## SiO2(101) (α-cristobalite, 4.9 single silanols/nm²), reaction O-P(NMe2)2* + H2O → O-P(NMe2)(OH)* + HNMe2 (co-reactant's ligand exchange; following O-H* + P(NMe2)3 → O-P(NMe2)2* + HNMe2; the grafted P is bonded to one O of the surface), periodic cell with a 1.63 nm² cross section
r²SCAN+rVV10 results
zero-point correction to the activation barrier (from the adsorbed state): -0.05 eV
zero-point correction to the transition-state energy (relative to the separated reactants): 0.07 eV
zero-point correction to the adsorption energy before reaction: 0.12 eV
zero-point correction to the reaction energy (from the separated reactants to the separated products): 0.05 eV